First-principles data

zinc-blende GaAs (space group F-43m), Ga on As's site next to interstitial Li, charge -1, C3v symmetry by RPBE at r2SCAN's lattice -> smallest bond length r(Li–Ga) at the defect centre (64-site cell, one-point Brillouin-zone sampling) 2.451 angstrom
HfZrO4 (space group Pc), Al on Zr's site next to Ga on Hf's site, polar orthorhombic phase, Hf and Zr in alternate (001) planes, charge -1, spin 1/2, about C1 symmetry, nucleus: Ga with 5 O at 1.92 to 2.12 Å, part of the defect, 2.31 Å from the atom with the most spin by r2SCAN on HSE06 geometries (remark: this charge is never the stable one; the isotropic part lacks core polarization; in a test radical the isotropic part was over 25% off the all-electron value) -> ⁶⁹Ga isotropic hyperfine coupling -23.4 MHz, axial hyperfine coupling constant b of ⁶⁹Ga (with A∥ = a + 2b) -0.25 MHz
precursor complex in the gas-phase ligand metathesis of RhH2Cl with SiH4 giving RhH3 and SiH3Cl, 2S+1 = 1 by ωB97X-D3(BJ) -> d(Si–Cl) for the bond formed by the reaction 4.43 angstrom, Mayer bond order of the Si–Cl bond formed in the reaction 0.06
amorphous In-Ga-Zn oxide (In:Ga:Zn = 3:2:1), O atom (of a hydroxyl; neighbours Ga at 2.05 Å (which has 5 O), In at 2.25 Å (3 O), In at 2.28 Å (6 O); H at 1.021 Å; 1.02 Å from the defect) at interstitial H (charge -1; as a hydroxyl; nearest metals Ga at 2.3 Å, Ga at 2.5 Å, In at 2.6 Å, In at 3.1 Å and In at 3.2 Å) by HSE06 on r2SCAN geometries (remark: such values missed their lab check; a learned potential made the glass; metals trap two of the electrons, and in HSE06 such forms are almost never as stable as charge +1; includes a lasting rearrangement of the glass; the sign means little, as η is near 1) -> ¹⁷O NMR quadrupolar coupling parameter C_Q -5.22 MHz, EFG tensor asymmetry 0.93
non-crystalline In-Zn oxide of metal composition In:Zn = 1:3, In atom (neighbours O at 2.13, 2.15, 2.17, 2.19, 2.20 and 2.27 Å; nearest metal Zn at 3.03 Å), defect-free, melt-quenched sample 6 by LAK ΔSCF on r2SCAN geometries (remark: not checked against measurements; a learned potential made the glass) -> In 3d core-level binding energy shift relative to the In average in the defect-free film -0.28 eV
calcium fluoride (space group Fm-3m), oxygen-for-fluorine substitution (OF), net spin moment: 0 μB for charge +1, 1 μB for charge 0 by r²SCAN (remark: this method missed its lab check) -> E(+1/0) - E_VBM 0.96 eV, E_CBM - E(+1/0) 7.07 eV
the transition state of the gas-phase protolysis Ga(C2H5)3 + HBr → Ga(C2H5)2Br + C2H6, singlet path by ωB97X-D3(BJ) -> magnitude of the imaginary wavenumber 649 1/cm, net Hirshfeld charge on the first reactant moiety 0.03 e
pristine (111) facet of Ag, ordered monolayer of the thiol C6HF5S (R-SH → RS* + ½ H2, R = pentafluorophenyl), 3.47 molecules/nm², 2 per cell by optB88-vdW on rev-vdW-DF2 geometries (remark: not checked against measurements; without the metal adatoms that real thiolates bind) -> per-molecule reaction energy ΔEr (from the uncoated surface and gaseous reactant, ΔEr < 0 favorable) -1.22 eV
rock salt ZnO with S on 4.17% of the anion sites, Zn48O46S2 supercell, cell shape and volume relaxed to zero stress by r2SCAN+rVV10 -> ECN(Zn) 5.9, average bond distance of Zn to its bonded neighbors 2.138 angstrom, ECN(O) 5.9, average bond distance of O to its bonded neighbors 2.133 angstrom, ECN(S) 6.0, average bond distance of S to its bonded neighbors 2.314 angstrom
interstitial H in amorphous In-Hf-Zn oxide (In:Hf:Zn = 3:1:2), mean over sites by HSE06 (relaxed in HSE06) (remark: a learned potential made the glass; not checked against measurements) -> Ea,min (single proton hop to another O, q = +1) 0.67 eV
Mg at the Σ7 (0001) twist GB in hcp Ru, 1 solute atom per 1.33 nm² by r²SCAN (remark: this method missed its lab check) -> segregation energy at the most stable site, relative to a substitutional site in bulk Ru (negative = favorable segregation) -0.76 eV
ScAl (space group Pm-3m), B trapped at a vacancy of Sc, B next to 4 Al and 3 Sc, including the vacancy's formation, B taken from α-rhombohedral B, removed Sc referred to the pure element by RPBE on rescaled r2SCAN geometries (remark: not checked against measurements; a site further from the vacancy may bind it more) -> dissolution energy neglecting zero-point vibrations 2.39 eV